First-principles data

* orthorhombic CN2Ta3 [Amm2], (0 1 0)-oriented surface, slab thickness = 4.5 Å: DFT-r2SCAN work function 4.6 eV
* tetragonal Mg2N4SiSn [I-4], (1 0 0)-oriented surface, slab thickness = 4.7 Å: PET-MAD-S 1.6 (machine-learned potential) surface energy 1.7 J/m2
* orthorhombic BaO2S2SrZn2 [Amm2], (0 1 0)-oriented surface, slab thickness = 3.9 Å: DFT-PBEsol mean distance to the nearest neighbour 2.112 Å, distance between the film's outermost nuclei 3.436 Å, shortest distance between two atoms 1.860 Å
* GaAl2PAs2 [P3m1], (11-20) surface, 7.9 Å film: DFT-PBE surface energy 0.7 J/m2
* trigonal selenium (Se) [P3121], neutral H at an interstitial site, 27-atom supercell, referenced to the pure elements: DFT-PBE (remark: doubtful: it includes the strain energy of another functional's geometry) defect formation energy 1.2 eV
* trigonal NNbTa [P31m], As substituting for N (site 1 of 2), 1 out of 9: DFT-PBEsol substitution energy 5.5 eV
* rock-salt titanium carbide, N substituting for C, 1 out of 16: DFT-r2SCAN density of states within about 0.4 eV of the Fermi level 0.144 states/eV per atom
* monoclinic BiGaRu2 [P21], (0 0 1)-oriented surface, slab thickness = 15.2 Å: DFT-PBEsol density of states within about 0.2 eV of the Fermi level 0.955 states/eV per atom
* monoclinic CdMgO4Zn2 [Cm], (0 1 0)-oriented surface, slab thickness = 6.8 Å: HSE06@PBE electron affinity 4.3 eV
* trigonal lithium hexafluorohafnate (Li2HfF6) [P-31m], (10-10)-oriented surface, slab thickness = 4.3 Å: DFT-r2SCAN (remark: doubtful: it includes the strain energy of another functional's geometry) surface energy 0.4 J/m2
* rock-salt zirconium nitride: DFT-r2SCAN lattice constant a 4.588 Å; vs experiment: a = 4.56 Å (cubic, 298 K)
* TiCrB4 [P6/mmm], C substituting for B, 6.25% C: DFT-r2SCAN density of states within about 0.4 eV of the Fermi level 0.307 states/eV per atom, spin polarisation near the Fermi level 55.13 %, net spin moment of the cell 8.919 μB, largest spin moment on one atom 2.435 μB
* tetragonal Al2AsP [P-4m2], (1 0 0)-oriented surface, slab thickness = 13.9 Å: PBE+D3 (remark: doubtful: it includes the strain energy of another functional's geometry) surface energy 1.0 J/m2
* CdMg4ZnSe6 [P3m1]: DFT (LDA) elastic constant C33 87.06 GPa, elastic constant C44 13.98 GPa, highest zone-centre vibration of the computed cell 331.8 cm⁻¹, energy of mixing from CdZn5Se6 and CdMg5Se6 in the P3m1 structure 9.608 meV/atom
* Sr5CdO6 [Pmmm], neutral Sr vacancy (site 3 of 3), 24-atom cell, from the pure elements: DFT-PBEsol defect formation energy 7.8 eV
* zinc-blende boron phosphide [F-43m], (1 1 0)-oriented surface, slab thickness = 9.6 Å: DFT-PBE (remark: doubtful: it includes the strain energy of another functional's geometry) surface energy 2.0 J/m2
* 3R-tantalum carbosulfide, Bi substituting for S, 1 out of 14: PBE+D3(BJ) lattice constant a 3.257 Å, lattice constant c 26.01 Å, mean distance from the doped site to its 3 nearest neighbours 2.985 Å, change in volume per atom 3.290 %
* HgZn5Te6 [Cm], (010) surface, 19.5 Å film: HSE06@PBE calculated band gap 1.9 eV
* MoW2O9 [Cmmm]: r²SCANh (remark: doubtful: it includes the strain energy of another functional's geometry) energy of mixing from WO3 and MoO3 in the P6/mmm structure 0.997 meV/atom
* orthorhombic Cd2HgMgTe4 [Amm2]: DFT (LDA) calculated band gap 0.2 eV
* TiNb7N8 [Pmm2]: DFT-PBEsol density of states within about 0.4 eV of the Fermi level 0.274 states/eV per atom
* orthorhombic Co3MoNi3Ta [Amm2], vanadium substituting for Ta, 1 out of 4: PET-OMAD-S (machine-learned potential) substitution energy 0.4 eV
* monoclinic AgPSTe [Cc]: DFT-PBEsol energy of formation 0.0 eV/atom
* trigonal GeSi5 [P3m1]: r²SCAN+rVV10 calculated smallest direct gap 1.757 eV